Calculated properties

Crystal, Symmetry, Case, Method, Remark, Result
4H-SiC, No. 186, "H interstitial defect neighboring antisite Si on the C sublattice, quasi-cubic (k) C site, total magnetic moment 1 μB for q = 0 and 0 μB for q = -1, metastable configuration for q = 0", HISS, one charge is never the lowest (negative U); such values missed their lab check, luminescence band width at 0 K for capture of an electron by the defect with charge 0 0.42 eV; PL band width W(0 K) for hole capture by the -1 state 0.37 eV
corundum (Al2O3), -, "Bi replacing Al, total magnetic moment 0 μB for q = 0 and 1 μB for q = -1", DD-r2SCAN, such values missed their lab check, PL band width W(0 K) for hole capture by the -1 state 0.63 eV
diamond cubic Si, Fd-3m, "N on Si's site next to Se on Si's site, net spin 0 μB at charge +1 and 1 μB at charge 0", HSE06, depends on the cell's size; such values missed their lab check, PL band width W(0 K) for hole capture by the 0 state 0.05 eV
monoclinic ZrO2, -, "N replacing O, O site type: 3 × Zr at mean 2.09 Å, spin polarization 1 μB at q = +2 and 0 μB at q = +1, metastable minimum used for q = +2", HSE06, one charge is never the lowest (negative U); such values missed their lab check, luminescence band width at 0 K for capture of an electron by the defect with charge +2 0.61 eV
zinc-blende GaAs, -, "Ga vacancy defect neighboring Be replacing Ga, net spin moment: 3 μB for charge -1, 2 μB for charge -2, metastable defect configuration for charge -1", HISS, the spin is unsure; the pair isn't bound at some charges; such values missed their lab check, PL band width W(0 K) for hole capture by the -2 state 0.11 eV
wurtzite GaN, No. 186, "Ta interstitial defect, total magnetic moment 0 μB for q = +3 and 1 μB for q = +2", HSE06, the same atoms are lower as another defect; such values missed their lab check, PL band width W(0 K) for hole capture by the +2 state 0.32 eV
rock-salt MgO, -, "Co replacing Mg, net spin moment: 0 μB for charge +1, 1 μB for charge 0, metastable defect configuration for charge 0", DD-r2SCAN, the spin is unsure; a lower electronic state was found; such values missed their lab check, luminescence band width at 0 K for capture of an electron by the defect with charge +1 0.91 eV; PL band width W(0 K) for hole capture by the 0 state 0.80 eV
cubic GaP, -, "H interstitial defect, net spin moment: 0 μB for charge +1, 1 μB for charge 0, metastable defect configuration for charge +1", r2SCAN, one charge is never the lowest (negative U); such values missed their lab check, luminescence band width at 0 K for capture of an electron by the defect with charge +1 0.18 eV; PL band width W(0 K) for hole capture by the 0 state 0.18 eV
zinc-blende AlAs, F-43m, "vacancy of As, net spin 0 μB at charge +1 and 1 μB at charge 0", DD-r2SCAN, one charge is never the lowest (negative U); such values missed their lab check, PL band width W(0 K) for hole capture by the 0 state 0.23 eV
hafnon (HfSiO4), -, "antisite Si on the Hf sublattice, total magnetic moment 0 μB for q = 0 and 1 μB for q = -1", DD-r2SCAN, such values missed their lab check, PL band width W(0 K) for hole capture by the -1 state 0.50 eV
β-Si3N4, -, "antisite Si on the N sublattice neighboring Al replacing Si, at the N site with 3 Si neighbors (average distance 1.74 Å), spin moment 1 μB in the -1 charge state and 0 μB in the -2 charge state", DD-r2SCAN, one charge is never the lowest (negative U); the pair isn't bound at some charges; such values missed their lab check, luminescence band width at 0 K for capture of an electron by the defect with charge -1 0.54 eV; PL band width W(0 K) for hole capture by the -2 state 0.55 eV
diamond-cubic Ge, No. 227, "Si–vacancy pair, total magnetic moment 1 μB for q = -1 and 2 μB for q = -2", HISS, the spin is unsure; the pair isn't bound at some charges; such values missed their lab check, luminescence band width at 0 K for capture of an electron by the defect with charge -1 0.09 eV